Simulation summary

Task: estimate the DFT (r2SCAN) result for Pd2Ag4Au3 (C2/m).
Answer: worst-axis ρ$_{0λ}$ 14.5 ×10⁻¹⁶ Ω m²

Q: What does DFT (r2SCAN) give for FeCo6Si3 (P21/m)?
A: The worst-axis ρ$_{0λ}$ is 25.6 ×10⁻¹⁶ Ω m² and the spin polarization of the current is 99 %.

Task: estimate the r2SCAN+rVV10 result for NaYbSe2 (P63/mmc).
Answer: worst-axis ρ$_{0λ}$ 177 ×10⁻¹⁶ Ω m²

Task: estimate the DFT (r2SCAN) result for Hf$_{3}$CoIrCuAl$_{3}$ (#174).
Answer: worst-axis ρ$_{0λ}$ 313 ×10⁻¹⁶ Ω m² and spin polarization of the current 13 %

Q: What does DFT (r2SCAN) give for LaRhGe (#14)?
A: The worst-axis ρ$_{0λ}$ is 61.9 ×10⁻¹⁶ Ω m².

Task: estimate the DFT (r2SCAN) result for Ba$_{2}$Ag$_{4}$Sn$_{3}$Ge (#115).
Answer: worst-axis ρ$_{0λ}$ 31.7 ×10⁻¹⁶ Ω m²

Task: estimate the DFT (r2SCAN) result for Nb$_{5}$Se$_{4}$ (#87).
Answer: worst-axis ρ$_{0λ}$ 28.0 ×10⁻¹⁶ Ω m²

Q: What does DFT (r2SCAN) give for NiSnSe$_{4}$ (#74)?
A: The worst-axis ρ$_{0λ}$ is 244 ×10⁻¹⁶ Ω m².